First-principles data

CsIBr₂ (11-20) in R-3m, 12.8 Å film by r2SCAN meta-GGA -> EA 4.0 eV
RbCd₄P₂As in R-3m by MACE-MPA-0 (machine-learned potential) -> C44 14.16 GPa, VRH Poisson's ratio 0.306